Computed values

Formula, Symmetry, Case, Functional, Remark, Result
"bilayer WSSe along the AbA BcB → AbA CaC sliding path (bottom layer S-W-Se, top layer Se-W-S, read upward)", -, "-4% equibiaxial strain, bottom-up stacking notation, uppercase anions", DFT-LDA, the same calculation in r2SCAN+rVV10 missed its lab check, width of a shear domain wall (Frenkel-Kontorova model) 5.02 nm
quartz (SiO₂), "P3₂21, No. 154", "P–B defect pair (P_Si–B_Si), total magnetization (μB): 1 for q = -1, 0 for q = -2, metastable minimum for q = -1", r2SCAN meta-GGA, one charge is never the lowest (negative U); the pair isn't bound at some charges; this method missed its lab check, transition level above valence band (-1/-2) 5.02 eV; transition level below conduction band (-1/-2) 1.59 eV